## palladium at the Σ5 (001) twist grain boundary in face-centered cubic copper, one solute atom per 0.64 nm²
PBEsol results
remark: only its sign in r2SCAN was checked against measurements
ΔW_sep per solute atom (Rice-Wang), solute at the most stable site of either fracture surface, negative for embrittlement: 0.23 eV